DFT results

* a (111) superlattice of perovskite CaTiO3 and CaHfO3, 2 and 2 cation planes in turn, stress-free: HSE06 on r²SCAN+rVV10 geometries (remark: not checked against measurements) ΔEf w.r.t. 0.5 CaTiO3 + 0.5 CaHfO3 (both perovskite) 70.7 meV per formula unit